* TiNbAl (space group Imm2): MACE-MPA-0 (machine-learned potential) V/N 17.0 Å^3/atom
* BaZnO<sub>2</sub> (space group Cmcm), biaxially strained by -1% in the (010) plane: HSE06 hybrid DFT theoretical bandgap energy 3.93 eV
* LaCd<sub>5</sub> (space group P6/mmm): DFT (PBEsol) elastic modulus C<sub>33</sub> 114.7 GPa, elastic modulus C<sub>44</sub> 38.16 GPa, unscreened plasma energy averaged over polarisation directions 3.976 eV, in-plane Drude plasma frequency 3.680 eV, ω<sub>p</sub> ∥ c 4.510 eV, direction-averaged ρλ 18.72 10⁻¹⁶ Ω m²
* Au6Bi3Te2Se (space group Cm): HSE06 hybrid DFT density of electronic states g(E) within roughly 0.4 eV on either side of the Fermi level 0.316 states/eV per atom
* ScSbO<sub>4</sub> (space group C2/m): r2SCAN meta-GGA static ε<sub>r</sub> 10.3
* Ba<sub>2</sub>SrPbTe<sub>4</sub> (space group P2/m): DFT (PBEsol) formation energy from the elements -1.41 eV/atom
* NbOClBr<sub>2</sub> (space group C2), -2.4% uniaxial deformation along [100]: rVV10 (remark: without LO-TO splitting) top zone-centre optical mode 602 cm⁻¹
* PdTe<sub>5</sub> (space group P2/m): HISS (remark: without LO-TO splitting) top zone-centre optical mode 194 cm⁻¹